[r²SCAN+rVV10] arsenic trisulfide (space group R-3m): conduction-band effective mass = 0.29 m₀
[r²SCAN+rVV10] SnSmTlBr6 (space group P312): conduction-band effective mass = 2.30 m₀
[r²SCAN] NpSr4N5 (space group I4): conduction-band effective mass = 24.00 m₀
[r²SCAN+U] MoP2O7 (space group C2): conduction-band effective mass = 4.50 m₀